DFT results

PET-OMAD-S+D3(BJ) (machine-learned potential) run on In3GaN2As2 [Cm, No. 8] finished: formation energy = -0.05 eV per atom